{"compound": "InAl3P4", "space_group": "P-43m", "system": "Y on Al's site, an ordered alloy", "method": "HSE06", "Y–P nearest-neighbour bond length for charge 0 [angstrom]": 2.66, "distance of the Y atom from the lattice site, charge 0 [angstrom]": 0.03}